First-principles data

Al2O3-SiO2-ZnO-Li2O glass (32.5 mol% ZnO, 23.4 mol% Al2O3 and 6.5 mol% Li2O, balance SiO2) by r²SCAN+rVV10 (remark: a learned potential made the glass) => density 3.274 g/cm³, Young's modulus 91.8 GPa, mean coordination of the cations 4.19, mean bond length 1.814 Å, formation energy -2.73 eV/atom
amorphous Co78Si11Zr11 by DFT-r2SCAN (remark: a learned potential made the glass) => density 8.078 g/cm³, mean coordination 12.5, mean bond length 2.588 Å, formation energy -0.0919 eV/atom
amorphous Ta52Ti21Ge20Nb7 oxide by r²SCAN with HSE06's shift (remark: a learned potential made the glass) => computed Tauc gap 4.53 eV, refractive index at 633 nm 2.041
Ge26Se14.1Te59.9 glass by r²SCAN+D3 (remark: a learned potential made the glass) => formation energy 0.0151 eV/atom